Simulation summary

Formula, Space group, Theory, Remark, Weiss temperature θ_W [K]
Ti₆NiGa₂, P6̄2m, r2SCAN meta-GGA, "With all its spins parallel, the crystal lies 35 meV per spin above this order in r2SCAN, which is far less than in the model. So its spins don't follow the model, and none of these values can be relied on", -339